DFT results

[HSE06 on r2SCAN geometries] indium gallium oxide (amorphous, 3 In per 1 Ga), O atom (bonded to 2 In and 2 Ga at 1.91 to 2.24 Å), melt-quench model no. 5, without defects (remark: such values missed their lab check; a learned potential made the glass): oxygen-17 quadrupolar coupling C_Q = -3.19 MHz